Simulation summary

r2SCAN+rVV10 predicts that a wurtzite AlN(0001) capacitor with shorted RhAl(110) electrodes (8 cation planes thick, CsCl-type RhAl strained to fit the film, abrupt single-domain model, polarized from bottom to top, with one N vacancy in the outermost layer at the bottom interface, one per 83 Å², neutral cell, planes counted from the interface that the polarization points away from) (remark: not checked against measurements; the electrode is strained by up to 6.4%; an electrode reconstructed) has a defect-induced band shift in cation layer 1 with respect to the Fermi level of -0.15 eV, a defect-induced band shift in cation layer 2 with respect to the Fermi level of -0.08 eV, a defect-induced band shift in cation layer 3 with respect to the Fermi level of -0.06 eV, a defect-induced band shift in cation layer 4 with respect to the Fermi level of -0.05 eV, a defect-induced band shift in cation layer 5 with respect to the Fermi level of -0.03 eV and a defect-induced band shift in cation layer 6 with respect to the Fermi level of -0.02 eV. r2SCAN+rVV10 gives the Rh(111)/Pca2_1-Hf0.5Zr0.5O2(111)/Rh(111) junction in short circuit (6 cation planes thick, ordered alloy, fcc Rh strained to fit the film, abrupt single-domain model, polarization counted from cubic fluorite, polarized from bottom to top, with one O vacancy just under cation plane 6 from the bottom (by its place in the cubic fluorite), on a site that is fourfold in the bulk, one per 45 Å², neutral cell, planes counted from the interface that the polarization points away from) (remark: not checked against measurements) a defect-induced band shift in cation layer 1 with respect to the Fermi level of -0.06 eV, a defect-induced band shift in cation layer 2 with respect to the Fermi level of -0.12 eV, a defect-induced band shift in cation layer 3 with respect to the Fermi level of -0.21 eV, a defect-induced band shift in cation layer 4 with respect to the Fermi level of -0.27 eV, a defect-induced band shift in cation layer 5 with respect to the Fermi level of -0.42 eV and a defect-induced band shift in cation layer 6 with respect to the Fermi level of -0.03 eV. r2SCAN+rVV10 gives a parallel-plate capacitor of wurtzite-type Al0.67Sc0.33N(0001) with both Pt(111) plates grounded (8 cation planes thick, ordered alloy with zigzag chains of the rarer cation, fcc Pt strained to fit the film, abrupt single-domain model, polarized from bottom to top, with one N vacancy in the layer of cation plane 2 from the bottom, one per 55 Å², neutral cell, planes counted from the interface that the polarization points away from) (remark: not checked against measurements) a defect-induced band shift in cation layer 1 with respect to the Fermi level of -0.19 eV, a defect-induced band shift in cation layer 2 with respect to the Fermi level of -0.31 eV, a defect-induced band shift in cation layer 3 with respect to the Fermi level of -0.09 eV, a defect-induced band shift in cation layer 4 with respect to the Fermi level of -0.07 eV, a defect-induced band shift in cation layer 5 with respect to the Fermi level of -0.08 eV and a defect-induced band shift in cation layer 6 with respect to the Fermi level of -0.07 eV. r2SCAN+rVV10 gives a shorted thin-film capacitor of wurtzite-structured Al0.67Sc0.33N(0001) with Ti-terminated TiN(111) as top and bottom electrodes (8 cation planes thick, ordered alloy with zigzag chains of the rarer cation, rock-salt TiN strained to fit the film, abrupt single-domain model, polarized from bottom to top, with one added N atom in the layer of cation plane 2 from the bottom, one per 55 Å², neutral cell, planes counted from the interface that the polarization points away from) (remark: not checked against measurements; the electrode is strained by up to 5.6%) a defect-induced band shift in cation layer 1 with respect to the Fermi level of 0.07 eV, a defect-induced band shift in cation layer 2 with respect to the Fermi level of 0.43 eV, a defect-induced band shift in cation layer 3 with respect to the Fermi level of 0.29 eV, a defect-induced band shift in cation layer 4 with respect to the Fermi level of 0.30 eV, a defect-induced band shift in cation layer 5 with respect to the Fermi level of 0.24 eV and a defect-induced band shift in cation layer 6 with respect to the Fermi level of 0.15 eV.